HSE06 on r2SCAN+rVV10 geometries gives an m-Hf₀.₅Zr₀.₅O₂ (111) slab in vacuum (P21/c, 3 cation layers) (alternating Hf/Zr layers, 4 substitution(s) of 2 F for one O per 49 Å² cell on each side) (remark: not checked against measurements) a surface energy σ (mean of both faces, relative to the crystal and free HF and H2O at 0 K) of -0.75 J/m², a ΔE vs. bulk m-phase (P21/c) and free HF and H₂O at 0 K of -383.9 meV per cation, a formation energy of the F-substituted slab from the clean slab and HF with loss of H₂O, per O replaced by 2 F (negative if favourable) of -1.551 eV, an absolute difference in E_vac between the top and bottom surfaces of 0.00 eV and an ionization energy shift with respect to the bare film (referenced to the bulk band edge, average of both faces) of 2.83 eV.

one-shot HSE06 on r2SCAN+rVV10 orbitals and geometries gives an m-HfO₂ (100) slab in vacuum (P21/c, 6 cation layers) (pristine surfaces, ε_biaxial = +1.5%) (remark: not checked against measurements) a surface energy σ (mean of both faces, relative to the equally strained crystal) of 1.77 J/m², an energy relative to the unstrained bulk monoclinic (P21/c) phase of 534.7 meV per cation and a bulk energy difference ΔE (equally strained parent crystal minus unstrained monoclinic P21/c) of 18.2 meV per cation.

r2SCAN on r2SCAN+rVV10 geometries gives a substrate-free ZrO₂ film 8 cation layers thick, cut parallel to the (100) plane of the tetragonal P42/nmc crystal (orientation given for a 3.6 × 3.6 × 5.2 Å bulk cell, each surface carrying 2 adsorbed H₂O per 37 Å²) (remark: the same calculation in r2SCAN+rVV10 missed its lab check) a surface energy σ (mean of both faces, relative to the crystal and free H2O at 0 K) of 0.18 J/m².